* missing C atom near the SiO₂/4H-SiC(11̄00) interface, distance to interface 1: 2.0 Å, within 4H-SiC, site coordination: 4 Si: HISS (remark: one site in one model; the defect moves or rebonds away from this site; includes a wider rearrangement of the stack; the same calculation in HSE06 missed its lab check) transition level above valence band of 4H-SiC (+2/+1) 1.82 eV